Q: What does DFT (r2SCAN) give for the (010) surface of Pt4Pd3 in Immm (9.8 Å film)?
A: The work function Φ is 5.48 eV.